First-principles data

* Al4ThSi2 (Cmmm): r²SCAN+rVV10 E_surf for the lowest-energy termination of the most easily formed face 1.18 J/m², Φ (lowest-energy face, lowest-energy termination) 4.39 eV
* GaMo2C MAX phase: DFT-r2SCAN E_surf for the lowest-energy termination of the most easily formed face 1.63 J/m², Φ (lowest-energy face, lowest-energy termination) 4.29 eV
* barium monosilicide (BaSi) (Cmcm): r²SCAN+rVV10 E_surf for the lowest-energy termination of the most easily formed face 0.40 J/m², Φ (lowest-energy face, lowest-energy termination) 1.77 eV
* WZrSi (Pnma): DFT-r2SCAN E_surf for the lowest-energy termination of the most easily formed face 2.22 J/m², Φ (lowest-energy face, lowest-energy termination) 3.77 eV
* ScPd5Te (P4/mmm): DFT-r2SCAN E_surf for the lowest-energy termination of the most easily formed face 0.14 J/m², Φ (lowest-energy face, lowest-energy termination) 4.57 eV
* In2CdGeAs4 (I-42m): r²SCAN+rVV10 E_surf for the lowest-energy termination of the most easily formed face 0.70 J/m²
* ThY5N6 (C2/m): DFT-r2SCAN E_surf for the lowest-energy termination of the most easily formed face 1.13 J/m², Φ (lowest-energy face, lowest-energy termination) 1.69 eV
* Cu2Pd5La5 (C2/m): DFT-r2SCAN E_surf for the lowest-energy termination of the most easily formed face 0.79 J/m², Φ (lowest-energy face, lowest-energy termination) 2.55 eV
* Ga3Sc4Si (Pmm2): DFT-r2SCAN E_surf for the lowest-energy termination of the most easily formed face 1.29 J/m², Φ (lowest-energy face, lowest-energy termination) 4.09 eV
* Zr8ON2 (C2/m): DFT-r2SCAN E_surf for the lowest-energy termination of the most easily formed face 1.57 J/m², Φ (lowest-energy face, lowest-energy termination) 3.53 eV
* Mn4C (Pm-3m): DFT-r2SCAN E_surf for the lowest-energy termination of the most easily formed face 1.74 J/m², Φ (lowest-energy face, lowest-energy termination) 4.03 eV
* Al3CuSc2 (R-3m): DFT-r2SCAN E_surf for the lowest-energy termination of the most easily formed face 1.42 J/m²
* La3Pd4Si4 (Immm): DFT-r2SCAN E_surf for the lowest-energy termination of the most easily formed face 1.08 J/m²
* kotulskite (palladium monotelluride) (P6_3/mmc): DFT-r2SCAN E_surf for the lowest-energy termination of the most easily formed face 0.30 J/m², Φ (lowest-energy face, lowest-energy termination) 4.90 eV
* La2InO2 (I4/mmm): DFT-r2SCAN E_surf for the lowest-energy termination of the most easily formed face 0.58 J/m²
* ZnRhLa (Pnma): r²SCAN+rVV10 E_surf for the lowest-energy termination of the most easily formed face 1.02 J/m², Φ (lowest-energy face, lowest-energy termination) 2.70 eV
* Ga3Ni2Sr3 (C2/m): DFT-r2SCAN E_surf for the lowest-energy termination of the most easily formed face 0.38 J/m²
* SnZrY (I4/mmm): DFT-r2SCAN E_surf for the lowest-energy termination of the most easily formed face 0.80 J/m², Φ (lowest-energy face, lowest-energy termination) 2.73 eV
* Y5C (R-3m): DFT-r2SCAN E_surf for the lowest-energy termination of the most easily formed face 0.81 J/m², Φ (lowest-energy face, lowest-energy termination) 3.55 eV
* RhY2Si2 (C2/m): r²SCAN+rVV10 E_surf for the lowest-energy termination of the most easily formed face 1.29 J/m², Φ (lowest-energy face, lowest-energy termination) 2.94 eV
* Nb3CP (Cmcm): DFT-r2SCAN E_surf for the lowest-energy termination of the most easily formed face 1.51 J/m²
* Ga3Ru4Ta (I4/mmm): r²SCAN+rVV10 E_surf for the lowest-energy termination of the most easily formed face 2.29 J/m², Φ (lowest-energy face, lowest-energy termination) 4.77 eV
* Nb3S4 (P63/m): DFT-r2SCAN E_surf for the lowest-energy termination of the most easily formed face 0.46 J/m², Φ (lowest-energy face, lowest-energy termination) 5.02 eV
* cubic perovskite NbBaO3 (Pm-3m): DFT-r2SCAN E_surf for the lowest-energy termination of the most easily formed face 0.72 J/m²
* Ni5Sc (P6/mmm): DFT-r2SCAN E_surf for the lowest-energy termination of the most easily formed face 1.99 J/m²
* Bi4Pt4Ba3 (Immm): DFT-r2SCAN E_surf for the lowest-energy termination of the most easily formed face 0.35 J/m², Φ (lowest-energy face, lowest-energy termination) 3.65 eV
* La3AlC3 (Pmma): r²SCAN+rVV10 E_surf for the lowest-energy termination of the most easily formed face 0.75 J/m², Φ (lowest-energy face, lowest-energy termination) 2.90 eV
* Ga16Rh7Zr6 (Fm-3m): DFT-r2SCAN E_surf for the lowest-energy termination of the most easily formed face 1.22 J/m², Φ (lowest-energy face, lowest-energy termination) 4.25 eV
* Zr2Se2S (C2/m): DFT-r2SCAN E_surf for the lowest-energy termination of the most easily formed face 0.45 J/m², Φ (lowest-energy face, lowest-energy termination) 4.07 eV
* Bi4SbS7 (Cm): r²SCAN+rVV10 E_surf for the lowest-energy termination of the most easily formed face 0.39 J/m², Φ (lowest-energy face, lowest-energy termination) 4.07 eV
* Ti3ON (R3c): DFT-r2SCAN E_surf for the lowest-energy termination of the most easily formed face 1.90 J/m²
* FeMnZr (Cmcm): DFT-r2SCAN E_surf for the lowest-energy termination of the most easily formed face 1.73 J/m², Φ (lowest-energy face, lowest-energy termination) 3.66 eV